As in place of one Ni atom 0.5 Å below the Ni/Si-terminated NiSi(111) surface, axes b < a < c, As relaxes off the site by rev-vdW-DF2 -> height of As above the clean surface's top atoms 1.13 Å, displacement of As from the lattice site 2.02 Å, distance from As to the nearest Si 2.39 Å, Bader charge of As -0.54 e, largest displacement of a host atom 0.54 Å
single As_Si defect 0.6 Å beneath the Si-terminated (111) surface of C54-TiSi₂, lattice constants ordered a < b < c by rev-vdW-DF2 (remark: the clean surface is partly reconstructed) -> height of As above the clean surface's top atoms -0.28 Å, displacement of As from the lattice site 0.37 Å, distance from As to the nearest Ti 2.48 Å, distance from As to the nearest Si 2.50 Å, Bader charge of As -0.88 e, largest displacement of a host atom 0.12 Å